{"formula": "W/o-ZrO₂/W stack in short circuit ((001)-oriented Pca2_1 film, (110)-oriented metal)", "case": "8 cation planes thick, bcc W strained to fit the film, abrupt single-domain model, polarization counted from cubic fluorite, polarized from bottom to top, with one O moved from the film's outermost layer into the electrode at the bottom interface, one per 80 Å², neutral cell", "xc": "r²SCAN+rVV10", "remark": "not checked against measurements", "distance from the vacancy to the nearest Zr atom after relaxation [Å]": 2.32, "distance from the vacancy to the nearest W atom after relaxation [Å]": 1.88, "distance from the vacancy to the nearest O atom after relaxation [Å]": 2.62, "distance from the moved O to the nearest W after relaxation [Å]": 2.05, "distance from the moved O to the nearest O (after relaxation) [Å]": 2.46}